Computed values

[r2SCAN] SiGe3O8 in C2, +1% uniaxial strain along [100]: atomic volume = 14.6 Å3/atom
[PET-OMAD-S (machine-learned potential)] ordered Ge₀.₇Si₀.₃ in #160, -1% [112̄0] uniaxial strain: atomic volume = 21.7 Å3/atom
[LDA] defect chalcopyrite zinc selenogallate, +2% isotropic strain within the (001) plane: atomic volume = 23.4 Å3/atom
[PBEsol] Ge3Si3N8 in C2: atomic volume = 10.4 Å3/atom